DFT results

HSE06 on r²SCAN+rVV10 geometries gives polar orthorhombic (Pca21) Hf0.5Zr0.5O2 with Mg on 3.12% of the cation sites and compensating vacancies on 1.56% of the O sites (clamped to the polar phase's (001) plane at -1% biaxial strain, in its own lowest orientation, one quasi-random Zr16Hf15MgO63 cell) (remark: not checked against measurements) an energy relative to the polar Pca21 film of 0.0 meV per formula unit.
PBEsol gives HfO2 + 6.25 at.% Sc (cation basis), orthorhombic Pbca, antipolar, with 1.56% of O sites empty to balance the dopant charge (in-plane lattice fixed to the polar phase's (001) plane at -3% biaxial strain, most stable orientation of this phase, one Hf30Sc2O63 special quasirandom structure) (remark: not checked against measurements) an energy relative to the polar Pca21 film of -85.0 meV per formula unit.
r2SCAN predicts that titanium-doped ZrO2 in the polar Pca2_1 phase, Ti on 6.25% of cation sites (in-plane lattice fixed to the polar phase's (111) plane at +1% biaxial strain, most stable orientation of this phase, one Zr30Ti2O64 special quasirandom structure) (remark: not checked against measurements) has an energy relative to the polar Pca21 film of 0.0 meV per formula unit.
PBEsol predicts that the tetragonal polymorph of HfO2 (P42/nmc) (epitaxially strained to the (011) plane of the polar phase at 0% biaxial strain, in its own lowest-energy orientation) (remark: the same calculation in r2SCAN+rVV10 missed its lab check) has an energy relative to the polar Pca21 film of 79.6 meV per formula unit.